Computed values

[RPBE//r²SCAN+rVV10] m-HfO2(-111) (clean), reaction HfCp(NMe2)3 → Hf(C5H5)(NMe2)2* + NMe2* (dissociative adsorption), cell cross-section 1.31 nm² parallel to the surface (remark: r2SCAN+rVV10 missed its lab check on barriers; a higher saddle may lie on the way; the saddle covers only a later part of the step; the saddle covers only part of the step; the saddle may be that of another motion): backward reaction barrier = 0.28 eV